- AgGdS$_3$Sr (C2/m, #12): r²SCAN number of electrons in occupied 4d states per Ag atom 9.8, DOS-weighted average of E − E$_{VBM}$ over occupied Ag 4d states -3.48 eV, number of electrons in occupied 5d states per Gd atom 1.8, number of electrons in occupied 4f states per Gd atom 7.1, DOS-weighted average of E − E$_{VBM}$ over occupied Gd 4f states -4.90 eV, number of electrons in occupied 3p states per S atom 5.0
- MgHf4Se8 (C2/m): r²SCAN number of electrons in occupied 5d states per Hf atom 2.8, number of electrons in occupied 4p states per Se atom 4.6, occupied Se 4p band centre relative to E$_F$ -4.02 eV
- Cu$_2$Sc (I4/mmm, #139): r²SCAN number of electrons in occupied 3d states per Sc atom 2.1, occupied Sc 3d band centre relative to E$_F$ -2.12 eV, number of electrons in occupied 3d states per Cu atom 9.7, occupied Cu 3d band centre relative to E$_F$ -3.25 eV
- IrRhTa (P6$_3$/mmc, #194): r²SCAN number of electrons in occupied 5d states per Ta atom 3.8, occupied Ta 5d band centre relative to E$_F$ -3.62 eV, number of electrons in occupied 4d states per Rh atom 8.2, occupied Rh 4d band centre relative to E$_F$ -3.51 eV, number of electrons in occupied 5d states per Ir atom 7.9, occupied Ir 5d band centre relative to E$_F$ -3.50 eV
- CaLa2Cu2O6 (I4/mmm): r²SCAN number of electrons in occupied 5d states per La atom 1.2, DOS-weighted average of E − E$_{VBM}$ over occupied La 5d states -3.29 eV, number of electrons in occupied 4f states per La atom 0.2, DOS-weighted average of E − E$_{VBM}$ over occupied La 4f states -2.42 eV, number of electrons in occupied 3d states per Cu atom 9.2, DOS-weighted average of E − E$_{VBM}$ over occupied Cu 3d states -2.78 eV
- Cu6GaSn (Pmm2): r²SCAN number of electrons in occupied 5s states per Sn atom 1.5, occupied Sn 5s band centre relative to E$_F$ -8.24 eV, number of electrons in occupied 5p states per Sn atom 3.4, occupied Sn 5p band centre relative to E$_F$ -4.15 eV
- K$_2$Pb$_2$STe$_2$ (C2/m, #12): r2SCAN+rVV10 number of electrons in occupied 3p states per K atom 6.0, DOS-weighted average of E − E$_{VBM}$ over occupied K 3p states -14.34 eV, number of electrons in occupied 6s states per Pb atom 1.9, DOS-weighted average of E − E$_{VBM}$ over occupied Pb 6s states -7.82 eV, number of electrons in occupied 6p states per Pb atom 1.8, number of electrons in occupied 5s states per Te atom 1.8
- Ge$_3$La$_4$Rh$_4$ (C2/c, #15): r²SCAN number of electrons in occupied 5d states per La atom 2.1, occupied La 5d band centre relative to E$_F$ -2.50 eV, number of electrons in occupied 4f states per La atom 0.2, occupied La 4f band centre relative to E$_F$ -1.87 eV, number of electrons in occupied 4d states per Rh atom 8.3, occupied Rh 4d band centre relative to E$_F$ -2.54 eV
- NaO$_4$SiY (Pnma, #62): r²SCAN number of electrons in occupied 4d states per Y atom 1.1, DOS-weighted average of E − E$_{VBM}$ over occupied Y 4d states -2.58 eV, number of electrons in occupied 3p states per Si atom 0.9, DOS-weighted average of E − E$_{VBM}$ over occupied Si 3p states -3.55 eV, number of electrons in occupied 2p states per O atom 5.1, DOS-weighted average of E − E$_{VBM}$ over occupied O 2p states -1.98 eV
- beta-As$_2$Ni$_2$O$_7$: r2SCAN+U number of electrons in occupied 2p states per O atom 5.1, DOS-weighted average of E − E$_{VBM}$ over occupied O 2p states -2.80 eV
- AlLa$_2$MgTe$_5$ (Cmc2$_1$, #36): r2SCAN+rVV10 number of electrons in occupied 5d states per La atom 2.0, number of electrons in occupied 4f states per La atom 0.2, occupied La 4f band centre relative to E$_F$ -2.65 eV, number of electrons in occupied 3p states per Al atom 1.9, number of electrons in occupied 5s states per Te atom 1.7, occupied Te 5s band centre relative to E$_F$ -12.45 eV
- IrSnTi (Pnma, #62): r²SCAN number of electrons in occupied 5p states per Sn atom 3.0, occupied Sn 5p band centre relative to E$_F$ -3.88 eV